DFT results

Formula  Space group  System  Functional  Remark  Result
TaCoCa₂O₆  P2₁/m  -  r2SCAN+U and HSE06  -  static relative permittivity 53.3
C6H5O3PSn  Cc  -  HSE06  -  ε_∞ 3.06; optical index n 1.75; linear birefringence 0.124; sub-bandgap reflectance 0.074; electronic part of the polarisability (α_el) 17.8 Å³ per formula unit
Ca4TiN4  P-1  holes  r2SCAN with spin–orbit coupling  -  thermoelectric power at room temperature and a carrier density of 1e+18 cm⁻³ 616 μV/K; thermoelectric power at room temperature and a carrier density of 1e+19 cm⁻³ 419 μV/K; thermoelectric power at room temperature and a carrier density of 1e+20 cm⁻³ 228 μV/K; thermoelectric power at room temperature and a carrier density of 1e+21 cm⁻³ 85 μV/K
cesium difluorophosphate (CsPO₂F₂)  Pnma  p-type conduction  HSE06 with spin–orbit coupling  The holes are so heavy that they may hop rather than move in bands, which the calculation assumes  thermoelectric power at 900 K and a carrier density of 1e+18 cm⁻³ 848 μV/K; thermoelectric power at 900 K and a carrier density of 1e+19 cm⁻³ 649 μV/K; thermoelectric power at 900 K and a carrier density of 1e+20 cm⁻³ 451 μV/K; thermoelectric power at 900 K and a carrier density of 1e+21 cm⁻³ 250 μV/K
Suzuki-type MgLi₆Br₈  -  -  r2SCAN  -  d_NN(Mg–Br) 2.67 Å; d_NN(Li–Br) 2.74 Å
CaRh2Sn  Fm-3m  -  r2SCAN  -  first moment of the normalized calcium partial phonon density of states 239 cm-1; first moment of the normalized rhodium partial phonon density of states 126 cm-1; first moment of the normalized tin partial phonon density of states 131 cm-1
InY₃O₆  R3̄  -  r2SCAN  -  orientationally averaged static dielectric constant ε(0) 11.5; average polar phonon energy 73 meV; mean phonon energy 40 meV
AlPt₂  Pnma  Al 2p photoelectron line, reference: aluminium, in space group 225  r2SCAN  -  binding energy with respect to E_F 72.88 eV; XPS chemical shift 0.18 eV; initial-state term of the binding energy shift ΔE_B -0.33 eV; final-state contribution to the core-level shift 0.51 eV